| compound | symmetry | system | method | remark | result | measured |
|---|---|---|---|---|---|---|
| FeZn$_{2}$ | Pnma | - | MACE-MPA-0 (machine-learned potential) | - | formation energy 0.01 eV/atom | - |
| Hf$_{2}$VSe$_{4}$Te$_{2}$ | C2/m | at p = 3 GPa | r2SCAN+D3(BJ) | - | net spin moment 0.17 μB/atom | - |
| Sr$_{2}$Cu$_{2}$SiGe$_{5}$ | Amm2 | - | MACE-MPA-0 (machine-learned potential) | without LO-TO splitting | ω$_{max}$(Γ) 272 1/cm | - |
| Ni$_{5}$S$_{5}$O$_{3}$ | Cm | - | PBEsol+DMFT | - | largest persistent d-electron local moment in the paramagnet 0.376 μB; max. d-shell μ$_{inst}$ 1.250 μB; quasiparticle mass enhancement 1.532 | - |
| SiS2 | Pa-3 | - | PET-OMat-S+D3(BJ) (machine-learned potential) | - | formation energy -0.37 eV/atom | SiS2 (Ibam): formation enthalpy = -250.6 kJ/mol, or -0.8658 eV/atom (298 K) |
| In$_{2}$Al$_{2}$PAs$_{3}$ | Cmm2 | biaxial ε$_{∥}$ = -3%, (001) plane | HSE03 | - | calculated E$_{gap}$ 1.52 eV | - |
| Cd$_{3}$Al$_{2}$S$_{5}$Se | R3 | - | HSE06 | - | formation energy -0.92 eV/atom | - |
| Mo$_{4}$Te$_{7}$Se | Cm | biaxial ε$_{∥}$ = -2.4%, (100) plane | r2SCAN+rVV10 | doubtful | m$_{e}$* 0.46 m_0 | - |
| Cr$_{4}$Cd$_{2}$CAs | P$\bar{3}$m1 | - | TM | not the ground state; doubtful | electronic density of states near the Fermi level (within about 0.2 eV) 0.939 states/eV per atom | - |
| Pb3SnTe4 | C2/m | -0.5% biaxial strain in the (001) plane | GFN1-xTB (tight binding) | - | strain energy 0.632 meV/atom; average in-plane normal stress (+ tensile, − compressive) -0.682 GPa | - |
| IrAl$_{2}$BiO$_{8}$ | Cmmm | - | SevenNet-l3i5 (machine-learned potential) | - | V/N 10.9 Å3/atom | - |
| Cd3Mg3S2Se4 | P3m1 | - | PBEsol | - | formation energy -0.92 eV/atom | - |
| K2BaIrO4 | I-4m2 | -1% biaxial strain in the (001) plane | MACE-MPA-0 (machine-learned potential) | - | V/N 18.0 Å3/atom | - |
| NbTaInC | P$\bar{3}$m1 | - | r2SCAN+SOC | - | electronic density of states near the Fermi level (within about 0.2 eV) 0.418 states/eV per atom | - |
| Ag$_{2}$SnSSe$_{2}$ | Cmc2$_{1}$ | - | HSE06 | - | cell length a 12.78 angstrom; b-axis lattice constant 7.379 angstrom; lattice parameter c 6.843 angstrom; D$_{calc}$ 5.397 g cm⁻³; avg. NN distance r$_{NN}$ 2.526 angstrom; shortest Ag–neighbor distance in the first coordination shell 2.609 angstrom | - |
| XeC$_{2}$O$_{4}$F$_{2}$ | C2/m | - | rVV10 | - | V/N 16.8 Å3/atom | - |
| K2In | P6/mmm | - | r²SCAN | - | compression modulus 11 GPa | - |
| PtPdSi$_{2}$ | P2$_{1}$/m | biaxial ε$_{∥}$ = -2%, (100) plane | r²SCAN | - | d$_{max}$ from Pd to its first coordination shell 2.929 angstrom; strain along the (100) plane normal 2.076 % | - |
| Ta$_{6}$CAs$_{5}$ | Amm2 | - | r²SCAN | - | V/N 17.3 Å3/atom | - |
| Mg$_{3}$MnO$_{4}$ | Pmmm | +1.6% biaxial strain in (010), no Poisson relaxation | HSE06 | - | net spin moment 0.00 μB/atom | - |
| BaSrNb$_{2}$O$_{6}$ | Fm$\bar{3}$m | - | MACE-MPA-0 (machine-learned potential) | - | minimum optical phonon frequency ω$_{min}$ at the Γ point (imaginary modes negative) -51.06 1/cm | - |
| VPdPt | Fddd | - | PBEsol | - | calculated E$_{gap}$ 0.00 eV | - |
| Ni$_{4}$V$_{2}$Ge$_{5}$ | Ibam | under uniaxial strain of +2% in the [100] direction | HSE06 | - | calculated E$_{gap}$ 0.00 eV | - |
| Ti$_{2}$Nb$_{2}$WRu$_{3}$ | P4mm | P4mm site ordering, fraction of unlike pairs = 33% | r²SCAN | - | V/N 15.4 Å3/atom | - |
| CsCl-type HfIr | - | - | r²SCAN | - | formation energy -0.98 eV/atom | HfIr (phase not stated): formation enthalpy = -196.1 kJ/mol (crystal structure not reported) |
| Ag7In | Fm-3m | - | r²SCAN | - | cell length a 8.289 angstrom; D$_{calc}$ 10.14 g cm⁻³; avg. NN distance r$_{NN}$ 2.931 angstrom | - |
| C$_{5}$H$_{8}$NO$_{3}$PS | P2$_{1}$/c | at p = 3 GPa | r2SCAN+D3(BJ) | doubtful | m$_{e}$* 6.16 m_0 | - |
| CrTi2HfN4 | Cmmm | +1% uniaxial strain along [010] | PBEsol | - | calculated E$_{gap}$ 0.00 eV | - |
| La$_{2}$YCu$_{3}$O$_{6}$ | C2/m | biaxial ε$_{∥}$ = +1.5%, (001) plane | LDA | doubtful | m$_{e}$* 0.65 m_0 | - |
| Cr3NiP4 | Pm | - | r²SCAN | - | calculated E$_{gap}$ 0.00 eV | - |
| C$_{18}$H$_{10}$O$_{4}$ | P$\bar{1}$ | - | rVV10 | - | calculated E$_{g}$^dir 1.444 eV | - |
| YCl3 | Pmmn | - | vdW-DF | - | calculated E$_{gap}$ 3.39 eV | - |